[HSE] ordered Ag2HgSi0.5Ge0.5STe3 (space group Cm): mean nearest-neighbor distance dNN(Ge) = 2.188 angstrom, mean nearest-neighbor distance dNN(Si) = 2.080 angstrom
[r²SCAN] ordered CaRhSn0.25Si0.5Ge0.25N (space group Pm): mean nearest-neighbor distance dNN(Ge) = 1.794 angstrom, mean nearest-neighbor distance dNN(Sn) = 1.994 angstrom